Computed values

According to r2SCAN meta-GGA, Sc2InAl2N5 (010) (space group Imm2, no. 44) (d_slab = 6.6 Å) has a γ_surf of 1.09 J/m². At the r2SCAN meta-GGA level, BaCu2Se2 (001) (space group Pnma, no. 62) (d_slab = 10.6 Å) shows a γ_surf of 0.63 J/m². At the r2SCAN+SOC level, YZrP2 (11-20) (space group R-3m, no. 166) (d_slab = 13.3 Å) (remark: doubtful: it includes the strain energy of another functional's geometry) shows a γ_surf of 1.60 J/m². According to PET-OMAD-S (machine-learned potential), SrLaGe4 (100) (space group I-4m2, no. 119) (d_slab = 4.5 Å) has a γ_surf of 0.67 J/m².